Calculated properties

hybrid DFT (HSE06) predicts that a Zr substitutional on Hf (ZrHf) (10-fold site) in Hf₄Ni₃P₈ in P-4m2 (Zr doping level: 12.5%) has a density of states within about 0.4 eV of the Fermi level of 0.259 states/eV per atom.
mBEEF predicts that a neutral La vacancy (VLa) (next to 8 La and 4 Sn) in ordered La₃Sn₀.₅Ge₀.₅ in P4/mmm (simulation box of 32 atoms) has a density of states within about 0.4 eV of the Fermi level of 1.151 states/eV per atom.
OFR2 predicts that Hf₄Zr₂VSb₂ in Amm2 has a density of states within about 0.4 eV of the Fermi level of 0.805 states/eV per atom and an energy of mixing from Zr6VSb2 and Hf6VSb2 in the P-62m structure of 24.89 meV/atom.
DFT (r2SCAN) predicts that Sr4Hf3TiO11 in Pm has a density of states within about 0.4 eV of the Fermi level of 0.153 states/eV per atom and an energy of mixing from Sr4Ti4O11 and Sr4Hf4O11 in the Pmm2 structure of 7.210 meV/atom.
hybrid DFT (HSE06) predicts that a Zr substitutional on Al (Zr(Al)) (site 2 of 2) in D022 VAl₃ in I4/mmm (Zr doping level: 3.7%) has a density of states within about 0.4 eV of the Fermi level of 0.155 states/eV per atom.
HISS predicts that La6AuGa in C2/m has a density of states within about 0.4 eV of the Fermi level of 0.736 states/eV per atom.
hybrid DFT (HSE06) predicts that a neutral interstitial B atom (Bᵢ) in Sr₂Rh₅Zn₅ in Pmmm (simulation box of 24 atoms) has a density of states within about 0.4 eV of the Fermi level of 0.340 states/eV per atom.
DFT (r2SCAN) predicts that a Pb substitutional on Cr (PbCr) in cubic Laves phase NbCr₂ (on 1 of 16 sublattice sites) has a density of states within about 0.4 eV of the Fermi level of 0.904 states/eV per atom.
DFT (PBEsol) predicts that RuCoNiAl in I-4m2 has a density of states within about 0.4 eV of the Fermi level of 1.175 states/eV per atom, a spin polarisation near the Fermi level of -24.80 % and a largest spin moment on one atom of 1.293 μB.
DFT (r2SCAN) gives a Ca substitutional on Mg (CaMg) in BaMgPdZn in R3m (on 1 of 8 sublattice sites) a density of states within about 0.4 eV of the Fermi level of 0.541 states/eV per atom.
DFT (r2SCAN) predicts that Cd substituting for Ca in CaFePN in P4/nmm (1 in 8) has a density of states within about 0.4 eV of the Fermi level of 0.343 states/eV per atom.
DFT (r2SCAN) gives a Cu substitutional on Co (CuCo) in NaGdCoWO₆ in P2₁ (on 1 of 4 sublattice sites) (remark: doubtful: the cell isn't fully relaxed) a density of states within about 0.4 eV of the Fermi level of 0.134 states/eV per atom, a spin polarisation near the Fermi level of -98.95 %, a net spin moment of the cell of 38 μB and a largest spin moment on one atom of 6.925 μB.